Computed values

Zr₂CS (zirconium carbosulfide) in R3m
functional: DFT-r2SCAN
ρ: 6.069 g/cm³
⟨dNN⟩: 2.408 Å
unit-cell parameter a: 3.410 Å
unit cell dimension c: 18.46 Å
mean Zr-site bond distance (CN = 3): 2.329 Å
lab value: Zr2CS (P63/mmc): density = 6.2 g/cm³